Relaxed structures from a DFT study of these cases:
- B on C's site with added H near the interface of SiO2 on 4H-SiC(11-20)
- B on C's site near the interface of SiO2 on 4H-SiC(11-20)

They can include metastable forms and reference structures, such as a clean host or a free molecule. Learned potentials proposed many of the starting structures, and made any amorphous part.

A periodic cell (BC79H5O57Si106, charge +3, net moment 1 μB), relaxed in r2SCAN:
248
Lattice="10.6618 0 0 0 10.0772 0 0.455 0.5969 26.1351" pbc="T T T"
C 8.102 2.127 0.512
Si 2.839 0.201 0.594
C 2.829 2.104 0.573
C 4.548 7.093 0.644
Si 6.343 7.633 0.646
C 6.43 9.527 0.593
Si 8.122 0.237 0.704
Si 1.021 2.638 0.737
Si 6.327 2.738 0.746
Si 4.571 5.202 0.694
C 10.039 7.227 0.741
C 1.079 9.57 0.704
C 0.927 4.54 0.761
C 6.334 4.609 0.794
Si 9.907 5.34 0.772
Si 1.155 7.608 0.873
Si 5.456 0.166 2.146
Si 9.011 2.729 2.117
C 0.126 2.048 2.24
C 5.462 2.053 2.245
Si 3.699 2.686 2.171
C 3.683 4.572 2.225
C 7.264 7.112 2.213
Si 3.73 7.73 2.23
Si 9.028 7.774 2.241
C 3.674 9.631 2.176
C 9.007 9.66 2.226
Si 0.101 0.164 2.259
C 9.024 4.62 2.259
Si 1.907 5.163 2.269
Si 7.239 5.227 2.29
C 1.983 7.061 2.363
Si 2.807 0.181 3.735
C 2.797 2.071 3.729
C 8.134 2.094 3.712
C 6.353 9.623 3.714
Si 8.121 0.205 3.76
Si 1.017 2.684 3.781
Si 6.348 2.692 3.77
C 1.014 4.571 3.803
C 6.346 4.58 3.803
Si 4.574 5.211 3.769
Si 9.903 5.216 3.796
C 4.606 7.109 3.761
C 9.912 7.119 3.776
Si 1.029 7.727 3.825
Si 6.375 7.739 3.755
C 1.029 9.614 3.76
Si 0.131 0.179 5.309
Si 5.464 0.176 5.278
C 0.129 2.067 5.316
C 5.464 2.067 5.309
Si 3.686 2.692 5.282
Si 9.015 2.701 5.282
C 3.687 4.581 5.309
C 9.017 4.586 5.325
Si 1.912 5.208 5.329
Si 7.239 5.215 5.325
C 1.921 7.103 5.339
C 7.25 7.111 5.302
Si 3.698 7.733 5.293
Si 9.02 7.74 5.312
C 3.688 9.62 5.28
C 9.013 9.631 5.295
Si 2.8 0.177 6.825
Si 8.127 0.18 6.838
C 2.797 2.069 6.828
C 8.127 2.072 6.834
Si 6.351 2.694 6.846
Si 4.578 5.212 6.845
C 4.585 7.106 6.826
C 9.912 7.112 6.847
Si 6.359 7.735 6.836
C 1.022 9.622 6.845
C 6.352 9.622 6.827
Si 1.019 2.695 6.853
C 1.023 4.581 6.866
C 6.353 4.581 6.863
Si 9.908 5.216 6.854
Si 1.026 7.734 6.859
Si 3.692 7.733 8.345
C 5.461 2.068 8.395
C 10.789 2.072 8.402
Si 3.683 2.694 8.365
Si 9.015 2.697 8.377
C 3.691 4.58 8.392
C 9.021 4.582 8.392
Si 1.914 5.213 8.396
Si 7.247 5.215 8.39
C 1.918 7.109 8.392
C 7.25 7.108 8.375
Si 9.022 7.736 8.38
C 3.688 9.619 8.369
C 9.015 9.623 8.378
Si 5.465 10.251 8.373
Si 10.79 10.258 8.384
C 2.786 2.069 9.901
C 8.126 2.068 9.929
Si 1.011 2.699 9.943
Si 6.352 2.694 9.929
C 1.028 4.582 9.944
C 6.363 4.581 9.942
Si 4.587 5.198 9.927
Si 9.913 5.214 9.92
C 4.607 7.092 9.87
C 9.914 7.107 9.913
Si 1.012 7.738 9.911
Si 6.383 7.731 9.914
C 1.015 9.628 9.927
C 6.354 9.62 9.922
Si 2.787 10.263 9.895
Si 8.132 10.251 9.92
Si 3.663 7.778 11.287
Si 3.667 2.669 11.433
C 1.912 7.114 11.436
C 3.682 9.629 11.441
C 5.448 2.066 11.487
C 10.784 2.08 11.522
Si 9.009 2.698 11.463
C 3.692 4.554 11.473
C 9.038 4.581 11.465
Si 1.926 5.212 11.474
Si 7.258 5.209 11.472
C 7.294 7.107 11.452
Si 9.064 7.735 11.462
C 9.019 9.623 11.46
Si 5.46 10.256 11.457
Si 10.791 10.258 11.475
C 2.753 2.011 12.934
H 3.488 7.292 12.872
C 8.097 2.045 13.012
Si 6.344 2.675 13.023
C 6.387 4.547 13.04
Si 9.952 5.227 12.984
B 4.642 7.027 12.958
C 9.963 7.108 13.013
Si 1.073 7.738 13.021
Si 6.435 7.782 12.97
C 1.006 9.61 13.021
C 6.336 9.656 13.001
Si 2.762 10.21 12.986
Si 8.12 10.232 13.001
Si 1.017 2.726 13.073
C 1.092 4.62 13.059
Si 4.585 5.053 13.067
Si 3.539 2.555 14.482
Si 8.981 2.737 14.464
C 9.045 4.611 14.496
Si 7.298 5.285 14.516
C 7.272 7.148 14.53
C 3.735 9.535 14.532
C 9.008 9.549 14.488
Si 10.71 10.227 14.525
C 5.369 2.006 14.626
C 10.73 2.04 14.602
C 3.708 4.429 14.649
Si 1.978 5.291 14.632
C 2.068 7.189 14.59
Si 3.877 7.61 14.642
Si 9.039 7.691 14.55
Si 5.52 10.185 14.616
H 8.522 9.933 15.394
H 2.879 1.969 15.666
O 3.118 9.37 15.815
O 5.508 2.646 15.882
O 0.958 5.025 15.858
O 6.438 4.958 15.868
O 9.737 6.922 15.865
O 4.801 7.229 15.932
O 6.235 9.43 15.873
O 0.615 9.525 15.887
O 8.451 2.325 15.971
O 0.335 2.423 16.003
Si 4.988 4.261 16.039
Si 10.014 5.301 15.953
Si 1.721 8.365 16.009
Si 6.364 7.786 16.054
Si 9.676 2.782 16.975
O 9.586 4.405 17.239
O 1.637 7.585 17.387
O 4.356 4.57 17.459
O 7.055 7.446 17.467
O 9.674 2.023 18.357
Si 4.566 4.26 19.037
Si 1.746 7.784 19.001
Si 7.219 8.105 18.965
O 8.647 8.877 19.003
O 5.882 9.011 19.119
O 3.332 8.018 19.2
O 4.014 2.793 19.31
O 6.139 4.314 19.369
O 0.667 8.93 19.383
O 3.75 10.411 19.616
Si 4.438 8.996 19.848
Si 9.322 2.096 19.938
O 3.761 5.32 19.916
O 1.41 6.467 19.879
Si 9.869 9.211 20.035
O 1.717 1.961 20.239
O 7.769 2.427 20.17
O 7.24 7.076 20.198
Si 3.308 1.711 20.251
O 9.712 0.657 20.514
O 10.184 3.209 20.72
Si 6.889 3.678 20.662
Si 2.48 5.685 20.827
Si 1.004 2.956 21.295
O 1.775 4.369 21.417
O 7.762 4.834 21.358
O 9.755 8.377 21.406
O 4.634 8.612 21.402
Si 7.205 6.318 21.627
O 5.797 3.235 21.747
O 3.707 1.753 21.815
O 3.039 6.592 22.052
O 5.686 6.33 22.2
Si 4.438 7.345 22.385
Si 4.997 2.191 22.657
O 1.007 2.278 22.782
O 8.143 6.968 22.778
Si 9.005 8.329 22.821
O 5.903 0.905 22.97
O 8.016 9.558 23.153
Si 7.194 0.655 23.894
O 8.083 2.017 23.919
O 4.43 7.899 23.905
O 4.543 2.885 24.038
O 10.047 3.783 24.05
O 10.16 8.268 23.977
Si 0.861 3.131 24.138
O 2.221 4.026 24.334
O 7.589 4.559 24.425
Si 8.644 3.304 24.717
Si 3.644 3.68 25.091
Si 3.977 8.364 25.359
Si 10.267 8.947 25.412
O 6.488 10.467 25.367
O 4.313 5.11 25.515
Si 7.765 5.805 25.475
O 7.46 7.435 25.458
O 3.866 10.004 25.466
O 9.216 10.158 25.533
O 0.772 2.436 25.614
O 1.003 9.938 25.576
H 6.013 2.879 25.724
O 9.376 5.674 25.662
O 2.468 7.773 25.688
H 1.904 5.522 26.016

A periodic cell (BC79H5O57Si106, charge +4), relaxed in r2SCAN:
248
Lattice="10.6618 0 0 0 10.0772 0 0.455 0.5969 26.1351" pbc="T T T"
C 8.088 2.152 0.511
Si 2.809 0.217 0.593
C 2.809 2.125 0.574
C 4.537 7.115 0.646
Si 6.331 7.643 0.64
C 6.408 9.551 0.581
Si 8.124 0.263 0.702
Si 1.004 2.668 0.734
Si 6.314 2.76 0.736
Si 4.554 5.223 0.683
C 10.037 7.254 0.739
C 1.07 9.564 0.727
C 0.917 4.567 0.761
C 6.32 4.632 0.789
Si 9.901 5.378 0.758
Si 1.157 7.673 0.88
Si 5.443 0.193 2.148
Si 9.002 2.756 2.115
Si 0.107 0.201 2.24
C 0.108 2.085 2.245
C 5.449 2.076 2.244
Si 3.68 2.707 2.161
C 3.672 4.591 2.222
C 7.262 7.138 2.21
Si 3.718 7.746 2.227
Si 9.032 7.797 2.23
C 3.663 9.65 2.175
C 9.004 9.69 2.225
C 9.016 4.65 2.253
Si 1.892 5.191 2.263
Si 7.228 5.249 2.278
C 1.979 7.072 2.367
Si 2.804 0.203 3.739
C 2.788 2.091 3.732
C 8.125 2.117 3.712
C 6.348 9.644 3.707
Si 8.117 0.228 3.758
Si 1.006 2.71 3.776
Si 6.339 2.715 3.764
C 1.008 4.591 3.805
C 6.34 4.602 3.798
Si 4.564 5.232 3.756
Si 9.896 5.24 3.789
C 4.603 7.129 3.761
C 9.909 7.141 3.774
Si 1.029 7.746 3.822
Si 6.371 7.758 3.753
C 1.026 9.637 3.752
Si 0.128 0.2 5.308
Si 5.461 0.195 5.28
C 0.123 2.085 5.318
C 5.459 2.086 5.309
Si 3.68 2.712 5.277
Si 9.01 2.723 5.279
C 3.68 4.599 5.301
C 9.012 4.606 5.323
Si 1.905 5.232 5.323
Si 7.236 5.237 5.316
C 1.919 7.124 5.342
C 7.247 7.131 5.302
Si 3.695 7.752 5.291
Si 9.018 7.758 5.311
C 3.687 9.64 5.281
C 9.011 9.649 5.29
Si 2.797 0.195 6.823
Si 8.128 0.198 6.841
C 2.794 2.088 6.83
C 8.126 2.089 6.834
Si 6.35 2.712 6.842
Si 4.579 5.236 6.814
Si 9.905 5.236 6.85
C 4.581 7.127 6.828
C 9.909 7.13 6.848
Si 6.358 7.754 6.837
C 1.021 9.64 6.841
C 6.353 9.64 6.825
Si 1.016 2.713 6.853
C 1.017 4.598 6.864
C 6.352 4.601 6.86
Si 1.022 7.752 6.858
Si 3.683 7.764 8.345
Si 5.466 0.19 8.374
Si 10.791 0.195 8.385
C 5.46 2.085 8.394
C 10.789 2.087 8.405
Si 3.683 2.697 8.367
Si 9.014 2.712 8.379
C 3.672 4.59 8.365
C 9.026 4.598 8.393
Si 1.896 5.236 8.39
Si 7.26 5.238 8.378
C 1.915 7.127 8.393
C 7.247 7.128 8.383
Si 9.023 7.753 8.384
C 3.687 9.642 8.363
C 9.016 9.64 8.38
Si 4.629 5.306 9.744
C 2.786 2.082 9.908
C 8.12 2.087 9.929
Si 1.009 2.706 9.95
Si 6.346 2.701 9.933
C 6.351 4.605 9.933
Si 9.91 5.231 9.928
C 4.588 7.136 9.877
C 9.914 7.123 9.92
Si 1.019 7.75 9.918
Si 6.382 7.758 9.926
C 1.019 9.638 9.925
C 6.354 9.64 9.924
Si 2.791 10.267 9.895
Si 8.133 10.268 9.924
C 1.037 4.594 9.95
H 4.771 4.61 11.332
C 1.913 7.115 11.447
Si 3.674 7.753 11.402
C 3.685 9.639 11.429
C 5.448 2.083 11.5
C 10.776 2.083 11.521
Si 3.654 2.612 11.468
Si 9.002 2.709 11.469
C 9.023 4.594 11.467
Si 1.912 5.246 11.476
Si 7.248 5.244 11.487
C 7.284 7.128 11.467
Si 9.062 7.75 11.471
C 9.021 9.636 11.463
Si 5.468 10.261 11.469
Si 10.79 10.261 11.47
C 3.693 4.522 11.583
Si 2.747 10.203 12.948
C 2.733 1.998 12.955
C 8.09 2.075 13.01
C 1.095 4.602 13.049
Si 9.944 5.231 12.989
C 9.962 7.111 13.016
B 4.623 7.162 12.993
Si 1.078 7.72 13.015
Si 6.455 7.791 13.027
C 1.005 9.597 13.014
C 6.37 9.669 13.006
Si 8.136 10.255 13.011
Si 1.009 2.713 13.074
Si 6.326 2.693 13.064
C 6.34 4.604 13.056
Si 4.525 5.14 13.241
C 3.77 9.54 14.444
Si 3.546 2.513 14.512
Si 8.975 2.744 14.47
C 9.042 4.618 14.5
Si 7.296 5.295 14.539
C 9.031 9.559 14.505
Si 10.733 10.235 14.523
C 5.357 2.002 14.621
C 10.72 2.043 14.612
C 2.019 7.108 14.584
C 7.31 7.153 14.571
Si 9.061 7.697 14.568
Si 5.547 10.186 14.603
C 3.673 4.404 14.724
Si 1.941 5.231 14.651
Si 3.83 7.515 14.738
H 8.545 9.945 15.411
H 2.857 1.917 15.675
O 3.217 9.109 15.667
O 5.46 2.611 15.931
O 6.433 4.923 15.868
O 0.933 4.969 15.878
O 9.797 6.931 15.871
O 6.194 9.405 15.877
O 0.717 9.55 15.866
O 8.426 2.327 15.964
O 0.309 2.402 16.022
Si 10 5.292 15.971
O 4.835 7.141 15.955
Si 1.648 8.254 15.983
Si 4.994 4.213 16.099
Si 6.376 7.767 16.078
Si 9.641 2.774 16.987
O 9.548 4.4 17.247
O 1.646 7.546 17.389
O 4.374 4.583 17.505
O 7.071 7.437 17.486
O 9.625 2.014 18.364
Si 1.753 7.778 19.01
Si 7.227 8.099 18.987
O 8.65 8.877 19.01
Si 4.58 4.271 19.082
O 5.889 9.002 19.126
O 3.335 8.037 19.176
O 3.998 2.816 19.351
O 6.155 4.302 19.399
O 0.664 8.92 19.364
O 3.774 10.425 19.614
Si 4.443 9.001 19.849
O 1.428 6.468 19.896
Si 9.314 2.088 19.956
O 3.792 5.35 19.954
Si 9.876 9.207 20.039
O 1.711 1.939 20.25
O 7.766 2.408 20.229
O 7.251 7.071 20.218
Si 3.305 1.708 20.268
O 9.729 0.653 20.521
O 10.188 3.212 20.71
Si 6.891 3.67 20.702
Si 2.492 5.685 20.852
Si 1.003 2.95 21.294
O 1.789 4.356 21.413
O 7.761 4.828 21.396
O 9.76 8.368 21.406
O 4.62 8.608 21.401
Si 7.208 6.317 21.65
O 3.694 1.74 21.835
O 5.782 3.239 21.775
O 3.035 6.59 22.085
O 5.689 6.341 22.224
Si 4.435 7.35 22.397
Si 4.98 2.188 22.673
O 0.992 2.284 22.787
O 8.149 6.971 22.799
Si 9.013 8.333 22.822
O 5.893 0.904 22.983
O 8.017 9.564 23.145
Si 7.199 0.659 23.882
O 8.075 2.026 23.926
O 4.432 7.923 23.912
O 10.032 3.803 24.038
O 10.163 8.287 23.978
O 4.527 2.879 24.057
Si 0.844 3.145 24.135
O 2.205 4.041 24.334
O 7.569 4.572 24.424
Si 8.633 3.325 24.704
Si 3.626 3.695 25.088
Si 3.958 8.39 25.355
Si 10.285 8.983 25.403
O 6.49 10.478 25.371
O 4.301 5.125 25.509
Si 7.755 5.826 25.461
O 7.443 7.454 25.455
O 3.86 10.031 25.469
O 9.176 10.154 25.537
O 0.742 2.471 25.622
O 0.966 9.995 25.562
H 6 2.885 25.721
O 9.362 5.691 25.66
O 2.46 7.795 25.696
H 1.895 5.554 26.018

A periodic cell (BC79H5O57Si106, charge +4), relaxed in r2SCAN:
248
Lattice="10.6618 0 0 0 10.0772 0 0.455 0.5969 26.1351" pbc="T T T"
C 8.094 2.145 0.509
Si 2.813 0.211 0.592
C 2.815 2.118 0.572
C 4.541 7.107 0.645
Si 6.333 7.636 0.64
C 6.415 9.543 0.583
Si 8.125 0.255 0.698
Si 1.009 2.662 0.732
Si 6.318 2.751 0.734
Si 4.558 5.216 0.685
C 10.042 7.246 0.737
C 1.075 9.555 0.726
C 0.923 4.56 0.761
C 6.325 4.622 0.789
Si 9.905 5.372 0.757
Si 1.162 7.666 0.879
Si 5.446 0.184 2.147
Si 9.004 2.749 2.109
Si 0.112 0.195 2.241
C 0.115 2.077 2.244
C 5.454 2.067 2.243
Si 3.683 2.699 2.16
C 3.679 4.584 2.226
C 7.267 7.129 2.209
Si 3.722 7.737 2.228
Si 9.037 7.79 2.228
C 3.667 9.641 2.176
C 9.01 9.681 2.221
C 9.023 4.642 2.252
Si 1.896 5.183 2.265
Si 7.231 5.241 2.279
C 1.984 7.064 2.367
Si 2.809 0.194 3.741
C 2.794 2.084 3.731
C 8.131 2.109 3.709
C 6.353 9.635 3.704
Si 8.124 0.22 3.756
Si 1.009 2.703 3.775
Si 6.342 2.706 3.763
C 1.015 4.584 3.807
C 6.347 4.593 3.8
Si 4.568 5.223 3.766
Si 9.9 5.232 3.791
C 4.607 7.12 3.764
C 9.913 7.133 3.773
Si 1.034 7.737 3.822
Si 6.376 7.748 3.753
C 1.03 9.629 3.751
Si 0.135 0.192 5.309
Si 5.467 0.187 5.281
C 0.13 2.077 5.317
C 5.466 2.076 5.308
Si 3.684 2.706 5.279
Si 9.014 2.715 5.277
C 3.691 4.592 5.313
C 9.019 4.598 5.324
Si 1.912 5.222 5.329
Si 7.238 5.227 5.323
C 1.924 7.115 5.342
C 7.252 7.122 5.302
Si 3.702 7.741 5.299
Si 9.023 7.749 5.311
C 3.693 9.63 5.282
C 9.016 9.64 5.288
Si 2.805 0.187 6.828
Si 8.132 0.189 6.84
C 2.802 2.08 6.83
C 8.132 2.079 6.831
Si 6.353 2.705 6.843
C 4.587 7.117 6.837
C 9.914 7.121 6.847
Si 6.362 7.742 6.839
C 1.026 9.631 6.84
C 6.357 9.63 6.824
Si 1.022 2.707 6.852
C 1.027 4.591 6.867
C 6.357 4.591 6.863
Si 4.58 5.223 6.851
Si 9.91 5.226 6.854
Si 1.03 7.742 6.861
C 5.467 2.077 8.394
C 10.795 2.079 8.4
Si 3.691 2.711 8.366
Si 9.019 2.706 8.376
C 3.697 4.595 8.402
C 9.024 4.59 8.39
Si 1.917 5.221 8.399
Si 7.248 5.222 8.393
C 1.921 7.116 8.395
C 7.248 7.116 8.381
Si 3.696 7.741 8.36
Si 9.022 7.741 8.38
C 3.693 9.629 8.368
C 9.02 9.629 8.376
Si 5.471 10.262 8.374
Si 10.793 10.266 8.382
C 2.796 2.09 9.904
C 8.129 2.073 9.924
Si 1.015 2.704 9.944
Si 6.357 2.702 9.932
C 1.03 4.588 9.944
C 6.363 4.589 9.943
Si 4.591 5.216 9.943
Si 9.913 5.218 9.921
C 4.599 7.114 9.907
C 9.914 7.112 9.914
Si 1.012 7.743 9.907
Si 6.38 7.74 9.92
C 1.023 9.635 9.921
C 6.358 9.627 9.92
Si 2.791 10.284 9.884
Si 8.136 10.258 9.918
Si 3.647 7.824 11.314
Si 3.68 2.686 11.443
C 1.909 7.12 11.439
C 3.686 9.661 11.433
C 5.456 2.076 11.492
C 10.782 2.075 11.513
Si 9.012 2.697 11.461
C 3.707 4.587 11.505
C 9.035 4.582 11.464
Si 1.921 5.208 11.476
Si 7.258 5.208 11.473
C 7.287 7.104 11.454
Si 9.062 7.735 11.459
C 9.024 9.621 11.455
Si 5.475 10.268 11.456
Si 10.789 10.257 11.462
H 3.561 6.769 12.628
C 2.743 2.028 12.926
Si 2.736 10.241 12.939
C 8.103 2.05 13.005
Si 6.348 2.67 13.044
C 1.077 4.601 13.048
C 6.385 4.563 13.048
Si 9.944 5.221 12.983
C 9.959 7.104 13.007
Si 1.067 7.726 13.004
Si 6.453 7.767 12.978
C 1.006 9.601 13.012
C 6.364 9.643 12.991
Si 8.139 10.235 12.998
Si 1.01 2.715 13.064
Si 4.588 5.042 13.121
B 4.593 7.161 13.076
Si 3.555 2.518 14.485
Si 8.982 2.732 14.464
C 9.046 4.608 14.498
Si 7.3 5.271 14.532
C 7.282 7.135 14.546
Si 9.046 7.683 14.548
C 9.027 9.543 14.498
C 3.76 9.601 14.455
Si 10.723 10.235 14.514
C 5.365 1.99 14.603
C 10.727 2.037 14.603
Si 1.949 5.212 14.627
C 2.009 7.098 14.585
Si 5.561 10.176 14.59
C 3.703 4.407 14.667
Si 3.809 7.505 14.821
H 8.538 9.931 15.401
O 3.217 9.091 15.629
H 2.865 1.933 15.656
O 5.473 2.605 15.903
O 6.439 4.92 15.869
O 0.951 4.965 15.869
O 9.798 6.923 15.852
O 6.195 9.39 15.866
O 0.707 9.55 15.864
O 8.439 2.315 15.963
O 0.323 2.398 16.014
Si 10.013 5.279 15.959
O 4.835 7.138 16.014
Si 1.573 8.217 15.98
Si 4.996 4.209 16.068
Si 6.384 7.755 16.077
Si 9.657 2.766 16.98
O 9.565 4.393 17.24
O 1.626 7.532 17.393
O 4.361 4.558 17.475
O 7.106 7.434 17.472
O 9.645 2.007 18.359
Si 1.743 7.781 19.016
Si 7.235 8.094 18.978
O 8.648 8.888 19.009
Si 4.569 4.269 19.058
O 5.883 8.979 19.102
O 3.323 8.046 19.164
O 3.989 2.819 19.348
O 6.145 4.306 19.382
O 0.658 8.929 19.358
O 3.792 10.427 19.607
Si 4.443 8.995 19.838
Si 9.319 2.093 19.948
O 3.78 5.359 19.917
O 1.419 6.475 19.906
Si 9.872 9.215 20.041
O 7.768 2.417 20.199
O 7.261 7.069 20.211
Si 3.308 1.704 20.266
O 1.712 1.923 20.25
O 9.723 0.659 20.526
O 10.194 3.212 20.706
Si 6.886 3.671 20.681
Si 2.494 5.681 20.841
Si 1.008 2.943 21.29
O 1.802 4.345 21.398
O 7.76 4.824 21.38
O 9.765 8.37 21.403
O 4.622 8.6 21.389
Si 7.215 6.314 21.642
O 3.699 1.733 21.832
O 5.784 3.232 21.757
O 3.046 6.577 22.076
O 5.697 6.339 22.217
Si 4.441 7.345 22.391
Si 4.987 2.186 22.667
O 0.997 2.282 22.784
O 8.158 6.964 22.791
Si 9.018 8.328 22.82
O 5.899 0.903 22.981
O 8.019 9.557 23.14
Si 7.204 0.653 23.881
O 8.081 2.02 23.925
O 4.433 7.919 23.905
O 4.535 2.882 24.048
O 10.037 3.798 24.037
O 10.168 8.281 23.975
Si 0.849 3.141 24.133
O 2.21 4.036 24.332
O 7.574 4.566 24.422
Si 8.638 3.318 24.703
Si 3.632 3.69 25.085
Si 3.963 8.383 25.353
Si 10.289 8.977 25.401
O 6.495 10.454 25.366
O 4.305 5.12 25.511
Si 7.759 5.819 25.462
O 7.446 7.447 25.454
O 3.864 10.023 25.469
O 9.179 10.146 25.532
O 0.748 2.465 25.619
O 0.971 9.99 25.563
H 6.002 2.875 25.721
O 9.366 5.683 25.66
O 2.465 7.788 25.694
H 1.902 5.548 26.019

A periodic cell (BC79H5O57Si106, charge -2), relaxed in r2SCAN:
248
Lattice="10.6618 0 0 0 10.0772 0 0.455 0.5969 26.1351" pbc="T T T"
C 8.102 2.117 0.518
Si 2.804 0.157 0.62
C 2.822 2.08 0.58
C 6.418 9.522 0.616
Si 8.118 0.214 0.716
Si 4.57 5.191 0.719
C 4.551 7.081 0.654
C 10.049 7.225 0.736
Si 6.343 7.626 0.663
Si 1.017 2.636 0.766
Si 6.328 2.728 0.768
C 0.93 4.532 0.77
C 6.336 4.6 0.809
Si 9.918 5.355 0.784
C 1.085 9.517 0.752
Si 1.175 7.672 0.886
Si 9.018 2.732 2.14
Si 0.125 0.173 2.225
Si 5.447 0.152 2.165
Si 3.694 2.671 2.186
C 3.682 4.554 2.231
C 7.269 7.11 2.214
Si 3.718 7.714 2.25
Si 9.046 7.773 2.236
C 3.673 9.619 2.188
C 9.013 9.661 2.224
C 5.459 2.041 2.251
C 0.117 2.057 2.254
C 9.025 4.623 2.261
Si 1.909 5.164 2.288
Si 7.247 5.226 2.309
C 1.981 7.034 2.363
Si 2.799 0.169 3.75
C 2.79 2.061 3.73
C 8.13 2.09 3.712
C 6.355 9.617 3.718
Si 8.126 0.196 3.762
Si 1.009 2.682 3.796
Si 6.347 2.684 3.786
C 1.014 4.563 3.809
C 6.347 4.574 3.805
Si 4.574 5.201 3.783
Si 9.908 5.214 3.809
C 4.61 7.101 3.763
C 9.913 7.116 3.775
Si 1.034 7.72 3.825
Si 6.378 7.733 3.768
C 1.025 9.61 3.756
Si 0.131 0.169 5.314
Si 5.461 0.168 5.292
C 0.124 2.06 5.316
C 5.46 2.061 5.308
Si 3.68 2.685 5.296
Si 9.013 2.695 5.298
C 3.684 4.574 5.305
C 9.016 4.581 5.323
Si 1.91 5.203 5.344
Si 7.239 5.208 5.342
C 1.919 7.1 5.337
C 7.251 7.105 5.301
Si 3.697 7.724 5.308
Si 9.022 7.734 5.321
C 3.686 9.614 5.281
C 9.011 9.626 5.292
Si 2.796 0.168 6.842
Si 8.123 0.173 6.847
C 2.791 2.062 6.822
C 8.122 2.067 6.829
C 4.582 7.101 6.821
C 9.911 7.106 6.843
C 1.017 9.616 6.841
C 6.348 9.616 6.825
Si 1.013 2.689 6.869
Si 6.344 2.688 6.864
C 1.02 4.576 6.863
C 6.35 4.577 6.859
Si 4.573 5.206 6.859
Si 9.908 5.209 6.869
Si 1.027 7.725 6.875
Si 6.355 7.726 6.85
C 5.455 2.062 8.388
C 10.784 2.068 8.396
Si 3.675 2.689 8.382
Si 9.011 2.692 8.393
C 3.686 4.574 8.374
C 9.018 4.578 8.386
Si 1.91 5.204 8.426
Si 7.242 5.209 8.41
C 1.918 7.102 8.385
C 7.244 7.104 8.372
Si 3.694 7.72 8.375
Si 9.018 7.727 8.394
C 3.681 9.611 8.365
C 9.009 9.618 8.373
Si 5.455 10.243 8.39
Si 10.787 10.252 8.398
C 2.777 2.05 9.884
C 8.115 2.063 9.918
C 6.354 4.578 9.929
Si 4.573 5.199 9.938
Si 9.927 5.207 9.934
C 4.581 7.094 9.868
C 9.921 7.103 9.901
Si 1.024 7.725 9.933
Si 6.355 7.717 9.934
C 1.008 9.618 9.92
C 6.342 9.611 9.916
Si 2.783 10.247 9.919
Si 8.117 10.243 9.928
Si 1.015 2.708 9.957
Si 6.338 2.691 9.951
C 1.035 4.586 9.952
Si 3.667 2.664 11.43
C 3.704 4.501 11.419
C 9.012 4.578 11.44
C 1.895 7.12 11.444
C 7.308 7.106 11.431
Si 3.69 7.726 11.435
C 3.666 9.629 11.439
C 9.009 9.617 11.449
C 5.45 2.057 11.48
C 10.769 2.065 11.493
Si 9.005 2.695 11.466
Si 7.235 5.208 11.488
Si 9.056 7.726 11.458
Si 5.44 10.247 11.472
Si 10.781 10.254 11.475
Si 1.972 5.229 11.582
C 2.731 2.028 12.915
B 4.675 7.045 12.905
C 8.102 2.049 12.997
Si 6.339 2.692 13.047
C 6.376 4.548 13.028
C 0.985 4.554 13.026
Si 4.518 5.147 13.031
Si 9.923 5.213 12.965
C 9.948 7.105 13.001
Si 1.076 7.749 13.028
Si 6.41 7.761 12.969
C 0.991 9.627 13.016
C 6.33 9.661 12.996
Si 2.769 10.229 13.004
Si 8.092 10.236 12.991
Si 1.004 2.71 13.057
H 2.822 5.797 13.069
Si 8.978 2.745 14.447
Si 3.856 7.7 14.435
Si 3.565 2.563 14.457
C 9.024 4.618 14.492
Si 7.266 5.301 14.5
Si 2.045 5.352 14.459
C 7.284 7.163 14.535
Si 9.031 7.694 14.537
C 3.713 9.55 14.53
C 8.992 9.552 14.465
Si 10.689 10.222 14.523
C 5.373 2.027 14.578
C 10.714 2.03 14.59
C 3.731 4.417 14.64
C 2.038 7.267 14.582
Si 5.454 10.222 14.591
H 8.49 9.928 15.364
H 2.882 1.978 15.627
O 1.006 5.062 15.747
O 4.734 7.322 15.844
O 6.228 9.478 15.849
O 3.024 9.554 15.85
O 5.524 2.665 15.901
O 6.415 5.014 15.876
Si 10.08 5.322 15.881
O 9.741 6.932 15.861
O 0.532 9.514 15.91
O 0.362 2.422 16
O 8.468 2.356 15.985
Si 4.988 4.244 15.985
Si 6.287 7.824 15.978
Si 1.764 8.454 15.969
Si 9.717 2.828 16.931
O 9.673 4.443 17.216
O 4.371 4.578 17.447
O 1.653 7.66 17.381
O 6.952 7.505 17.453
O 9.696 2.089 18.349
Si 7.176 8.145 18.916
Si 4.572 4.256 18.988
Si 1.744 7.804 18.962
O 8.623 8.898 18.998
O 5.871 9.087 19.18
O 4.114 2.754 19.31
O 3.334 7.989 19.265
O 6.129 4.368 19.401
O 0.666 8.942 19.414
O 3.65 10.394 19.66
Si 9.324 2.129 19.904
O 3.713 5.242 19.92
O 1.394 6.483 19.853
Si 4.415 9.014 19.868
Si 9.854 9.231 20.014
Si 3.321 1.743 20.248
O 1.744 2.069 20.235
O 7.771 2.461 20.166
O 7.212 7.111 20.165
O 9.705 0.685 20.485
O 10.167 3.222 20.745
Si 6.89 3.709 20.663
Si 2.456 5.707 20.804
Si 0.992 3.007 21.313
O 7.764 4.873 21.348
O 9.731 8.416 21.401
O 4.624 8.655 21.435
O 1.708 4.443 21.465
Si 7.19 6.358 21.59
O 3.727 1.786 21.813
O 5.832 3.253 21.779
O 3.035 6.618 22.023
O 5.671 6.351 22.17
Si 4.427 7.367 22.388
Si 5.011 2.212 22.673
O 8.119 7.003 22.749
O 1.017 2.296 22.784
Si 8.993 8.356 22.823
O 5.906 0.923 22.99
O 7.994 9.58 23.138
Si 7.197 0.664 23.927
O 8.083 2.028 23.927
O 4.423 7.884 23.916
O 4.54 2.9 24.045
O 10.045 3.772 24.047
O 10.138 8.28 23.971
Si 0.863 3.13 24.159
O 2.229 4.018 24.337
O 7.596 4.562 24.432
Si 8.648 3.304 24.75
Si 3.64 3.665 25.127
Si 3.966 8.349 25.382
Si 10.303 8.98 25.411
O 6.477 10.475 25.381
O 4.318 5.097 25.527
Si 7.768 5.796 25.504
O 7.448 7.42 25.462
O 0.969 9.956 25.522
O 3.871 9.989 25.475
O 9.149 10.116 25.524
O 0.762 2.449 25.629
H 6.018 2.89 25.735
O 9.378 5.655 25.675
O 2.473 7.746 25.697
H 1.911 5.527 26.036
